We ran HSE06 on Sn4Pb2STe5 (P3m1) (+1.5% uniaxial strain along [11-20]) (remark: doubtful: the cells may differ in a second way, such as a distortion that only some of them made, so their differences needn't come from the stated change) and found that its computed bandgap is 0.58 eV.
We ran HSE06 on InVO4 (Cmcm) and found that its computed bandgap is 4.83 eV.